amorphous SiO<sub>2</sub> surface with an OH density of 4.1 nm⁻², H2O adsorbed on a full inhibitor layer of butylphosphonic acid (bound by BuPO3H2 + OH* → PC4H10O3* + H2O; 3.4 per nm²), in-plane cell area 1.45 nm² / r2SCAN+rVV10 (remark: one patch of a glass that a learned potential made; the slab has a lower form) / adsorption-induced dipole moment per cell, positive if its positive end points away from the surface 0.03 e Å / ΔZPE for adsorption 0.08 eV / adsorption entropy from harmonic vibrational frequencies at 250 °C and 1 bar -146 J/(mol K)
gaseous B(allyl)Me2, name: (allyl)dimethylborane / ωB97M-V without VV10//ωB97X-D3(BJ) / molecular dipole moment 0.59 D
bare amorphous InGaZnO4, surface Zn atom (bonded to 3 O, and to N of the adsorbate; 1.6 Å below the adsorbate-free surface's top heavy atom) beside reacted Ti(NMe2)4 (split into C6H18N3Ti (on O and Zn) and C2H6N (on Ga)), coverage 0.86 per nm² / r2SCAN on r2SCAN+rVV10 geometries (remark: one small patch, and a learned potential made the glass; other products may be lower) / initial-state Bader charge of Zn (no core hole) 1.27 e / Q<sub>Bader</sub> of Zn (final state, incl. core-hole charge) 1.85 e
YCu<sub>2</sub>Si<sub>2</sub> (space group I4/mmm, tetragonal) / r2SCAN+SOC + Boltzmann transport (remark: the same calculation in r2SCAN missed its lab check) / EMFP at 295 K, ∥ a (ρλ product / phonon-limited resistivity) 17.1 nm / λ<sub>c</sub> at 295 K, electron mean free path from (ρλ)_c/ρ<sub>ph</sub>,c 14.6 nm / current-weighted electron mean free path along the a axis at 295 K 18.2 nm / current-weighted electron mean free path along the c axis at 295 K 15.3 nm
isolated Co atom on suspended defect-free single-layer h-BN, strained 6% biaxially in tension, transition state for permeation through the layer / r2SCAN+rVV10 / structural deformation energy of the sheet 5.61 eV
Si<sub>52</sub>N<sub>56</sub>H<sub>16</sub> supercell representing Si-rich amorphous SiN:H with 13 at% H, reaction Si-N + H2 → Si-H + H-N of one molecule with one Si-N bond, one Si–N bond (1.79 Å) chosen for a low-lying TS, with 2 N and 2 Si around the attacked Si and 3 Si around the leaving N, whose other bonds lie at 112° and 115° to it / PBE0-D3(BJ) on r2SCAN+rVV10 geometries (remark: not checked against measurements; the glass is a bond-switching model) / insertion energy of the intact molecule from the gas phase to a site beside the bond in the empty glass 0.12 eV
decomposition of CH<sub>2</sub>OH* into HCHO* and H* over Ni/Si-terminated NiSi(010) (lattice constants ordered b < a < c) / optB88-vdW//rev-vdW-DF2 (remark: not checked against measurements) / reaction energy relative to isolated adsorbed species, without coadsorbate interactions -0.89 eV
gaseous Sn(NMe2), name: (dimethylamido)tin / ωB97M-V without VV10//ωB97X-D3(BJ) / molecular dipole moment 0.78 D